## WTe₂, freestanding sheet
DFT-r2SCAN results
workfunction: 4.48 eV

## ZrTe₂, freestanding sheet, uniaxially strained by +0.5% along a shortest lattice vector
DFT-PBE results
workfunction: 4.81 eV

## NbOTe, freestanding sheet
DFT-PBEsol results
remark: doubtful
workfunction: 4.47 eV

## ZnIn₂S₄, freestanding sheet, in-plane εxx = εyy = +2.4%
revPBE results
remark: doubtful
workfunction: 4.42 eV

## TiVO₄, freestanding sheet, -1.5% in-plane uniaxial strain perpendicular to the shortest lattice vector
DFT-PBEsol results
workfunction: 6.25 eV

## VSnS₄, freestanding sheet
DFT-PBEsol results
workfunction: 5.94 eV

## CoPd₅Br₂, freestanding sheet, with the lattice vectors of CoPd₅I₂
DFT-PBEsol results
workfunction: 4.94 eV

## VSSe, freestanding sheet
DFT-r2SCAN results
remark: doubtful
workfunction: 5.30 eV

## Fe₂PCl, freestanding sheet, uniaxially strained by +0.5% along a shortest lattice vector
DFT-PBEsol results
remark: doubtful: the cells may differ in a second way, such as a distortion that only some of them made, so their differences needn't come from the stated change
workfunction: 5.49 eV

## ReSeTe, freestanding sheet
DFT (LDA) results
remark: doubtful
workfunction: 3.68 eV

## SnSeTe, freestanding sheet, with the lattice vectors of MoSeTe
DFT-PBEsol results
remark: doubtful
workfunction: 5.16 eV

## Y₂C₂IBr, freestanding sheet, -3% in-plane uniaxial strain perpendicular to the shortest lattice vector
DFT-PBE results
remark: doubtful
workfunction: 4.48 eV

## WNBr, freestanding sheet
DFT-PBE results
remark: doubtful
workfunction: 5.19 eV

## FeTaSe4, sheet
vdW-DF results
workfunction: 4.86 eV

## HfSnS2Se2, sheet
DFT (LDA) results
remark: doubtful
workfunction: 6.30 eV

## CuO, freestanding sheet
DFT-PBE results
workfunction: 4.97 eV